DFT results

Compound	Method	Remark	Result
P4/mbm Mo3B2(100) on P63/mmc Zr(10-11), fit 3	r²SCAN+rVV10	-	W$_{sep}$ 4.89 J m⁻²; closest atomic contact across the interface 2.49 Å; Φ(Mo$_3$B$_2$) − Φ(Zr) 0.712 eV
P63/mmc TaS2(0001) on P4/ncc Sr3SiO5(101)	r²SCAN+rVV10	this method failed a lab check: work of separation	W$_{sep}$ 0.905 J m⁻²
orthorhombic KO (110) grown on cubic Si (100), lattice match 2	r²SCAN+rVV10	-	W$_{sep}$ 1.25 J m⁻²; closest atomic contact across the interface 1.74 Å; interfacial dipole energy -3.61 eV
tetragonal FeNi (001) grown on L12 ThRh$_3$ (100)	r²SCAN+rVV10	-	W$_{sep}$ 5.21 J m⁻²; closest atomic contact across the interface 2.49 Å; Φ(FeNi) − Φ(ThRh$_3$) -0.0314 eV
Pmc21 AlGaN2(010) [wurtzite (10-10)] on P63mc AlN(10-10)	r²SCAN+rVV10	-	W$_{sep}$ 4.89 J m⁻²; closest atomic contact across the interface 1.88 Å; interfacial dipole energy 0.321 eV
trigonal SrMg$_2$Sb$_2$ (0001) grown on trigonal HfS$_2$ (0001)	r²SCAN+rVV10	-	W$_{sep}$ 0.421 J m⁻²; closest atomic contact across the interface 2.69 Å; interfacial dipole energy -0.968 eV
TiSi$_2$ (010) [Fddd] grown on α2-Ti$_3$Al (0001)	r²SCAN+rVV10	-	W$_{sep}$ 4.14 J m⁻²; closest atomic contact across the interface 2.49 Å; Φ(TiSi$_2$) − Φ(Ti$_3$Al) 0.272 eV
fcc Ag (100) grown on cubic CsHgF$_3$ (100)	r²SCAN+rVV10	this method failed a lab check: work of separation	W$_{sep}$ 1.18 J m⁻²
zircon-type GdVO$_4$ (100) grown on hexagonal MoTe$_2$ (0001)	r²SCAN+rVV10	-	W$_{sep}$ 0.382 J m⁻²; closest atomic contact across the interface 3.11 Å; interfacial dipole energy 0.113 eV
rhombohedral RbErO$_2$ (0001) grown on spinel ZnRh$_2$O$_4$ (111)	r²SCAN+rVV10	-	W$_{sep}$ 1.37 J m⁻²; closest atomic contact across the interface 1.86 Å; interfacial dipole energy -3.33 eV
cubic LaSe (100) grown on fcc Rh (100)	r²SCAN+rVV10	-	W$_{sep}$ 2.93 J m⁻²; closest atomic contact across the interface 2.58 Å; Φ(LaSe) − Φ(Rh) -2.89 eV
2H-AgAlO$_2$ (10$\bar{1}$0) grown on TiO$_2$ (100) [P4$_2$/mnm]	r²SCAN+rVV10	-	W$_{sep}$ 0.306 J m⁻²; closest atomic contact across the interface 2.48 Å; interfacial dipole energy -0.132 eV
monoclinic ScAl$_3$N$_4$ (010) [wurtzite (11-20)] grown on α-SnWO$_4$ (010)	r²SCAN+rVV10	-	W$_{sep}$ 0.998 J m⁻²; closest atomic contact across the interface 1.98 Å; interfacial dipole energy 0.493 eV
hexagonal NbSe$_2$ (0001) grown on orthorhombic AlGaN$_2$ (010) [wurtzite (10-10)]	r²SCAN+rVV10	this method failed a lab check: work of separation	W$_{sep}$ 0.659 J m⁻²
fcc Pb (110) grown on orthorhombic TlF (100)	r²SCAN+rVV10	this method failed a lab check: work of separation	W$_{sep}$ 0.324 J m⁻²
trigonal ZrTe$_2$ (0001) grown on AlB2-type YbSi$_2$ (11$\bar{2}$1)	r²SCAN+rVV10	-	W$_{sep}$ 0.809 J m⁻²; closest atomic contact across the interface 3.10 Å
R-3c PrAlO3(0001) on Cmc21 Si2N2O(110)	r²SCAN+rVV10	-	W$_{sep}$ 2.23 J m⁻²; closest atomic contact across the interface 1.68 Å; interfacial dipole energy -2.48 eV
SiC (110) [F$\bar{4}$3m] grown on tetragonal CaO$_2$ (001)	r²SCAN+rVV10	-	W$_{sep}$ 1.99 J m⁻²; closest atomic contact across the interface 1.53 Å; interfacial dipole energy 0.763 eV
spinel Mg$_2$GeO$_4$ (110) grown on tetragonal SnO$_2$ (100)	r²SCAN+rVV10	-	W$_{sep}$ 1.87 J m⁻²; closest atomic contact across the interface 1.83 Å; interfacial dipole energy -1.06 eV
L12 CuAu$_3$ (100) grown on tetragonal AgLaOS (102)	r²SCAN+rVV10	this method failed a lab check: work of separation	W$_{sep}$ 1.61 J m⁻²
Cu (111)/B-type pentoxide-type Nb$_2$O$_5$ (111)	r²SCAN+rVV10	this method failed a lab check: a work of adhesion's change between two substrates	W$_{sep}$ 0.900 J m⁻²; work of adhesion (limited to the metal's work of cohesion) 0.899 J m⁻²; contact angle (CA) 121 °
Im-3m Li(100) on Fd-3m LaPt2(100)	r²SCAN+rVV10	-	W$_{sep}$ 2.13 J m⁻²; closest atomic contact across the interface 2.42 Å; Φ(Li) − Φ(LaPt$_2$) -0.927 eV
I-4 Ni3P(100) on Fm-3m TiC(100), fit 2	r²SCAN+rVV10	-	W$_{sep}$ 3.31 J m⁻²; closest atomic contact across the interface 1.88 Å; Φ(Ni$_3$P) − Φ(TiC) 0.113 eV
rhombohedral KNdTe$_2$ (10$\bar{1}$1) grown on hexagonal BN (0001), lattice match 2	r²SCAN+rVV10	-	W$_{sep}$ 0.222 J m⁻²; closest atomic contact across the interface 3.03 Å; interfacial dipole energy 0.0247 eV
Im-3m Li(110) on I-42d CuGaSe2(101)	r²SCAN+rVV10	this method failed a lab check: work of separation	W$_{sep}$ 1.64 J m⁻²
monoclinic ZrSe$_3$ (001) grown on cubic Si (110), lattice match 2	r²SCAN+rVV10	-	W$_{sep}$ 1.29 J m⁻²; closest atomic contact across the interface 2.23 Å; interfacial dipole energy -0.155 eV
Fd-3m LaPt2(111) on R-3m PtCoO2(0001)	r²SCAN+rVV10	-	W$_{sep}$ 5.14 J m⁻²; closest atomic contact across the interface 2.63 Å; Φ(LaPt$_2$) − Φ(PtCoO$_2$) -1.80 eV
fcc Al (111) grown on monoclinic MoO$_2$ (100)	r²SCAN+rVV10	-	W$_{sep}$ 2.06 J m⁻²; closest atomic contact across the interface 1.80 Å; Φ(Al) − Φ(MoO$_2$) -0.207 eV
rhombohedral RbHoO$_2$ (10$\bar{1}$4) grown on CaFe2O4-type SrIn$_2$O$_4$ (101), lattice match 2	r²SCAN+rVV10	-	W$_{sep}$ 1.40 J m⁻²; closest atomic contact across the interface 2.16 Å; interfacial dipole energy -2.91 eV
orthorhombic Cu$_2$SnTe$_3$ (010) grown on hexagonal InN (11$\bar{2}$0)	r²SCAN+rVV10	this method failed a lab check: work of separation	W$_{sep}$ 0.959 J m⁻²
WC-type ZrTe (10$\bar{1}$0) grown on cubic Cu$_3$Au (100)	r²SCAN+rVV10	-	W$_{sep}$ 1.29 J m⁻²; closest atomic contact across the interface 2.60 Å; Φ(ZrTe) − Φ(Cu$_3$Au) -0.0852 eV
rhombohedral B$_6$P (10$\bar{1}$1) grown on cubic BaSnO$_3$ (110)	r²SCAN+rVV10	-	W$_{sep}$ 2.99 J m⁻²; closest atomic contact across the interface 1.43 Å; interfacial dipole energy 1.68 eV